{"compound": "GaGeSe", "space_group": "R-3m", "system": "neutral germanium interstitial (Ge_i), 24-atom simulation cell, with respect to the elemental phases", "method": "PBEsol+D3(BJ)", "remark": "doubtful", "E_f [eV]": 2.16}
{"compound": "Sr4Zn3Si", "space_group": "Pmm2", "system": "neutral zinc vacancy (V_Zn) (site 2 of 3), 32-atom simulation cell, with respect to the elemental phases", "method": "r²SCAN", "E_f [eV]": 1.04}
{"compound": "HfTa2Si2", "space_group": "P4/mbm", "system": "neutral Si vacancy, 40-atom cell, from the pure elements", "method": "GGA-PBEsol", "E_f [eV]": 2.80}
{"compound": "Zn7SSe6", "space_group": "Imm2", "system": "neutral sulfur-on-selenium antisite (S_Se) (site 2 of 3), 28-atom simulation cell, with respect to the elemental phases", "method": "MACE-MPA-0 (machine-learned potential)", "E_f [eV]": -0.11}
{"compound": "Mo2Cr3Fe", "space_group": "R-3m", "system": "neutral carbon interstitial (C_i), 24-atom simulation cell, with respect to the elemental phases", "method": "HSE", "remark": "doubtful: it includes the strain energy of another functional's geometry", "E_f [eV]": 0.67}
{"compound": "Pd2AgCuIn", "space_group": "R3m", "system": "neutral silver vacancy (V_Ag), 35-atom simulation cell, with respect to the elemental phases", "method": "HSE", "remark": "doubtful: it includes the strain energy of another functional's geometry", "E_f [eV]": 1.33}
{"compound": "Pt4Au5", "space_group": "I4/mmm", "system": "neutral hydrogen interstitial (H_i), in the platinum-rich limit, using a cell of 27 atoms", "method": "SG4", "remark": "doubtful: it includes the strain energy of another functional's geometry", "E_f [eV]": 0.03}
{"compound": "Ga8P5Sb3", "space_group": "Pm", "system": "neutral P-on-Ga antisite (site 7 of 8), 32-atom cell, from the pure elements", "method": "GGA-PBEsol", "E_f [eV]": 1.47}
{"compound": "In4GaAl3P8", "space_group": "Cm", "system": "neutral P-on-In antisite (site 2 of 3), 32-atom cell, from the pure elements", "method": "BEEF-vdW", "remark": "doubtful: it includes the strain energy of another functional's geometry", "E_f [eV]": 1.95}
{"compound": "ordered Hf0.75Zr0.25S1.25Te0.75", "space_group": "Pm", "system": "neutral tellurium vacancy (V_Te) (next to 1 Hf and 2 Zr), 24-atom simulation cell, with respect to the elemental phases", "method": "rVV10", "remark": "doubtful", "E_f [eV]": 2.59}
{"compound": "MgScTiS4", "space_group": "Imma", "system": "neutral magnesium vacancy (V_Mg), 28-atom simulation cell, with respect to the elemental phases", "method": "r2SCAN+D3(BJ)", "remark": "doubtful: it includes the strain energy of another functional's geometry", "E_f [eV]": 2.52}
{"compound": "TiMo2Ge6", "space_group": "C222", "system": "neutral germanium vacancy (V_Ge) (next to 5 Ge, 2 Mo and 3 Ti), 36-atom simulation cell, with respect to the elemental phases", "method": "r²SCAN", "E_f [eV]": 0.78}
{"compound": "ordered In0.5Ga0.5P0.75As0.25", "space_group": "Amm2", "system": "neutral gallium vacancy (V_Ga) (next to 2 As and 2 P), 32-atom simulation cell, with respect to the elemental phases", "method": "MACE-MPA-0 (machine-learned potential)", "E_f [eV]": 2.50}
{"compound": "Ca2MgPd4Sb3", "space_group": "P-4m2", "system": "neutral magnesium-on-palladium antisite (Mg_Pd) (site 2 of 3), 30-atom simulation cell, with respect to the elemental phases", "method": "GGA-PBEsol", "E_f [eV]": 0.30}
{"compound": "RuAl12", "space_group": "Im-3", "system": "neutral aluminum vacancy (V_Al), in the aluminum-rich limit, using a cell of 26 atoms", "method": "r²SCAN", "E_f [eV]": 0.99}
{"compound": "Y2Ir3Ga", "space_group": "R-3m", "system": "neutral Y vacancy, 24-atom cell, from the pure elements", "method": "GGA-PBEsol", "E_f [eV]": 3.18}
{"compound": "Mg14NbCu", "space_group": "P-6m2", "system": "neutral hydrogen interstitial (H_i), 48-atom simulation cell, with respect to the elemental phases", "method": "MS2", "remark": "doubtful: it includes the strain energy of another functional's geometry", "E_f [eV]": -0.41}
{"compound": "GaAl2As2Sb", "space_group": "Imm2", "system": "neutral aluminum vacancy (V_Al), 30-atom simulation cell, with respect to the elemental phases", "method": "r²SCAN", "E_f [eV]": 3.89}
{"compound": "PtSeTe", "space_group": "P3m1", "system": "neutral tellurium vacancy (V_Te), 27-atom simulation cell, with respect to the elemental phases", "method": "r2SCAN+rVV10", "E_f [eV]": 2.28}
{"compound": "SrIn8", "space_group": "I4/mmm", "system": "neutral indium vacancy (V_In) (next to 11 In and 1 Sr), in the indium-rich limit, using a cell of 27 atoms", "method": "PET-OMat-S (machine-learned potential)", "E_f [eV]": 0.38}
{"compound": "BaLaAl2Ge2", "space_group": "P-3m1", "system": "neutral Al-on-Ge antisite, 54-atom cell, from the pure elements", "method": "PET-MAD-S 1.6 (machine-learned potential)", "E_f [eV]": 0.84}
{"compound": "HfZrAg", "space_group": "P4/nmm", "system": "neutral zirconium vacancy (V_Zr), 24-atom simulation cell, with respect to the elemental phases", "method": "WC", "remark": "doubtful: it includes the strain energy of another functional's geometry", "E_f [eV]": 2.90}
{"compound": "Ba4Mg2RhCu", "space_group": "P-6m2", "system": "neutral rhodium-on-magnesium antisite (Rh_Mg) (next to 3 Rh), 32-atom simulation cell, with respect to the elemental phases", "method": "PET-OMat-S (machine-learned potential)", "E_f [eV]": 0.36}
{"compound": "CdZn2Se3", "system": "neutral zinc vacancy (V_Zn) in a sheet, 36-atom simulation cell, with respect to the elemental phases", "method": "DFT-LDA", "remark": "doubtful: it includes the strain energy of another functional's geometry", "E_f [eV]": 2.43}